First-principles data

DFT (r2SCAN) gives Fe2Sb2O7 (C2/m) (remark: not the ground state; without LO-TO splitting) a highest optical phonon frequency at Γ of 885 1/cm.
r²SCANh predicts that Ba2Cu3AgO4 (C2/m) has a calculated band gap of 2.6 eV.
hybrid DFT (HSE06) gives orthorhombic Pt2VHf (No. 74) a formation energy from the elements of -0.7 eV atom⁻¹.
TM predicts that Ir4Ni (I4/m) has a mean density of states in a window of roughly ±0.4 eV centred on EF of 1.181 states/eV per atom.
DFT-PBEsol gives rhombohedral La2MgGeO6 (No. 148) (+3% uniaxial deformation along [11-20]) a calculated direct gap Eg,dir of 4.328 eV.
hybrid DFT (HSE06) predicts that A15 PtMo3 (No. 223) has a mean density of states in a window of roughly ±0.4 eV centred on EF of 0.742 states/eV per atom.
MACE-MPA-0 (machine-learned potential) gives rhombohedral ZnBaS2O8 (No. 148) (remark: without LO-TO splitting) a highest optical phonon frequency at Γ of 1085 1/cm.
hybrid DFT (HSE06) gives trigonal Sb3AlAs4 (No. 156) (in the In3AlAs4 lattice) a frequency of the lowest Γ-point optical mode (negative values denote imaginary frequencies) of -45.01 1/cm.
hybrid DFT (HSE06) gives rhombohedral Bi2SbS (No. 166) a frequency of the lowest Γ-point optical mode (negative values denote imaginary frequencies) of -47.25 1/cm.
AM05 gives tetragonal Ru2SrSi2 (No. 139) a mean density of states in a window of roughly ±0.4 eV centred on EF of 0.423 states/eV per atom.
hybrid DFT (HSE06) gives Al (Fm-3m) a mean density of states in a window of roughly ±0.2 eV centred on EF of 0.351 states/eV per atom and a Fermi velocity averaged over the Fermi surface of 15.91 10⁵ m/s.
DFT-PBEsol predicts that rhombohedral InAuSb (No. 166) has an atomic volume of 24 Å³ per atom.